First-principles data

DFT-PBE predicts that orthorhombic Cd1 Hg1 S1 Se1 (Pmm2) has a volume of 28.4 Å^3/atom.